| crystal | system | functional | remark | result |
|---|---|---|---|---|
| amorphous InGaZnO4 of low density (5.53 g/cm³) | In atom (bonded to 4 O; to 5 O without the defect; 2.57 Å from the defect) at an O vacancy (charge +2; the missing O was bonded to 3 In and 1 Ga; nearest metals In at 1.7 Å, Ga at 2.5 Å, In at 2.5 Å, In at 2.6 Å and Zn at 3.0 Å) | HSE06 on r²SCAN geometries | such values missed their lab check, which had only other elements; a learned potential made the glass; includes a lasting rearrangement of the glass | quadrupole coupling C_Q of ¹¹⁵In 241 MHz |
| amorphous oxide with a metal composition of In:Ga:Zn = 4:2:3 | In atom (bonded to 6 O; 3.86 Å from the defect) at an O vacancy holding two H (charge +2; as one H on metal and a hydroxyl; the missing O was bonded to 2 In and 2 Ga; nearest metals Ga at 1.8 Å, Ga at 2.2 Å, In at 2.4 Å, In at 2.5 Å and Zn at 3.5 Å) | HSE06 on r²SCAN geometries | such values missed their lab check, which had only other elements; a learned potential made the glass | quadrupole coupling C_Q of ¹¹⁵In -250 MHz |
| a-In-Ga-O (cation ratio In:Ga = 3:1) | In atom (bonded to 6 O; 3.25 Å from the defect) at an O vacancy holding two H (charge +2; as one H on metal and a hydroxyl; the missing O was bonded to 2 In and 2 Ga; nearest metals Ga at 2.0 Å, In at 2.2 Å, Ga at 2.2 Å, In at 2.7 Å and Ga at 3.4 Å) | HSE06 on r²SCAN geometries | such values missed their lab check, which had only other elements; a learned potential made the glass | quadrupole coupling C_Q of ¹¹⁵In 121 MHz |
| amorphous In-Ga-Zn oxide (In:Ga:Zn = 5:1:6) | In atom (bonded to 4 O; 3.74 Å from the defect) at an O vacancy (charge +2; the missing O was bonded to 2 In and 2 Zn; nearest metals Zn at 1.9 Å, In at 2.2 Å, In at 2.3 Å, Zn at 2.6 Å and Ga at 3.2 Å) | DFT (r2SCAN) | such values missed their lab check, which had only other elements; a learned potential made the glass | quadrupole coupling C_Q of ¹¹⁵In 193 MHz; field-gradient asymmetry η 0.33 |
| amorphous In-Ga-Zn oxide (In:Ga:Zn = 4:1:1) | In atom (bonded to 6 O at 2.12 to 2.32 Å), defect-free, quenched sample 4 | r²SCAN with semicore states | such values missed their lab check, which had only other elements; a learned potential made the glass | quadrupole coupling C_Q of ¹¹⁵In 244 MHz |
| amorphous In-Ga-Zn oxide (In:Ga:Zn = 3:1:1) | In atom (bonded to 5 O; 3.89 Å from the defect) at interstitial H (charge -1; as H on metal; nearest metals Ga at 1.6 Å, Ga at 2.1 Å, Ga at 3.1 Å, In at 3.2 Å and In at 3.2 Å) | HSE06 on r²SCAN geometries | such values missed their lab check, which had only other elements; a learned potential made the glass; usually not the lowest form at this charge | quadrupole coupling C_Q of ¹¹⁵In 190 MHz |
| glassy In2O3 | In atom (with a share of the trapped electrons; neighbours O at 2.12, 2.17, 2.20 and 2.26 Å; nearest metal In at 3.04 Å; 4.05 Å from the defect) at interstitial H (charge -1; as a hydroxyl; nearest metals In at 2.6 Å, In at 2.7 Å, In at 2.8 Å, In at 2.9 Å and In at 2.9 Å) | DFT (r2SCAN) | such values missed their lab check, which had only other elements; a learned potential made the glass; it may ionize in a larger cell; metals trap two of the electrons, and in HSE06 such forms are almost never as stable as charge +1; includes a lasting rearrangement of the glass | quadrupole coupling C_Q of ¹¹⁵In 292 MHz; field-gradient asymmetry η 0.30 |
| amorphous In-Ga-Zn oxide (In:Ga:Zn = 2:1:1) | In atom (bonded to 4 O at 2.01 to 2.13 Å), defect-free, quenched sample 1 | HSE06 on r²SCAN geometries | such values missed their lab check, which had only other elements; a learned potential made the glass | quadrupole coupling C_Q of ¹¹⁵In 221 MHz |
| a-In-Zn-O (cation ratio In:Zn = 5:1) | In atom (bonded to 5 O at 2.03 to 2.29 Å), defect-free, quenched sample 2 | r²SCAN with semicore states | such values missed their lab check, which had only other elements; a learned potential made the glass | quadrupole coupling C_Q of ¹¹⁵In 304 MHz |
| a-In-Ga-O (cation ratio In:Ga = 2:1) | In atom (with a share of the trapped electrons; neighbours O at 2.07, 2.13, 2.17 and 2.34 Å; nearest metal Ga at 2.88 Å; 1.51 Å from the defect) at an O vacancy (charge 0; the missing O was bonded to 2 In and 1 Ga; nearest metals In at 1.5 Å, In at 1.8 Å, Ga at 1.9 Å, Ga at 3.5 Å and In at 3.6 Å) | DFT (r2SCAN) | such values missed their lab check, which had only other elements; a learned potential made the glass; the sign means little, as η is near 1 | quadrupole coupling C_Q of ¹¹⁵In -203 MHz; field-gradient asymmetry η 0.80 |
| amorphous In-Ga-Zn oxide (In:Ga:Zn = 2:1:2) | In atom (bonded to 5 O at 2.08 to 2.20 Å), defect-free, quenched sample 3 | r²SCAN with semicore states | such values missed their lab check, which had only other elements; a learned potential made the glass | quadrupole coupling C_Q of ¹¹⁵In -171 MHz |
| amorphous In-Ga-Zn oxide (In:Ga:Zn = 2:2:1) | In atom (bonded to 6 O at 2.08 to 2.26 Å), defect-free, quenched sample 5 | DFT (r2SCAN) | such values missed their lab check, which had only other elements; a learned potential made the glass | quadrupole coupling C_Q of ¹¹⁵In 162 MHz; field-gradient asymmetry η 0.57 |